First-principles data

1. IrBaRa2O6 (P-1, no. 2): r²SCAN decomposition energy per O2 released 4.22 eV per molecule, mass loss as O2 in the first decomposition step 5.5 %
2. Ir2Ba3O9 (R-3c, no. 167): r²SCAN decomposition energy per O2 released 2.19 eV per molecule, mass loss as O2 in the first decomposition step 1.2 %
3. NaBa2IrO6 (Fm-3m): r²SCAN decomposition energy per O2 released 2.20 eV per molecule, mass loss as O2 in the first decomposition step 2.4 %
4. Ni3P2O8 (P2_1/c, no. 14): r2SCAN+U (remark: the crystal is unstable) decomposition energy per O2 released 5.06 eV per molecule
5. BaTeO3 (P21/m): HSE decomposition energy per O2 released 3.75 eV per molecule, mass loss as O2 in the first decomposition step 15.3 %
6. double perovskite IrCaBa2O6, species: O2, start: crystal: HSE decomposition energy per O2 released 3.01 eV per molecule, mass loss as O2 in the first decomposition step 4.4 %
7. Co7CO24P6 (P-1, no. 2): r2SCAN+U (remark: the crystal is unstable) decomposition energy per O2 released 3.56 eV per molecule
8. CaBiO5P (P2_1/c, no. 14): r2SCAN+rVV10 (remark: the crystal is unstable) decomposition energy per O2 released 3.54 eV per molecule
9. AlFeLa2O6 (R-3, no. 148): r2SCAN+U (remark: the crystal is unstable) decomposition energy per O2 released 6.14 eV per molecule
10. RhAcO3 (Pm-3m, no. 221): r²SCAN (remark: the crystal is unstable) decomposition energy per O2 released 2.98 eV per molecule
11. cubic RuSrO3: r²SCAN (remark: the crystal is unstable) decomposition energy per O2 released 3.44 eV per molecule
12. Sn2PO4 (P-3): r2SCAN+rVV10 (remark: the crystal is unstable) decomposition energy per O2 released 6.04 eV per molecule